Within HISS, NaGeBiTe$_3$(11-20) (space group P3m1) (6.5-Å-thick slab) is found to have a calculated minimum direct band gap of 1.227 eV.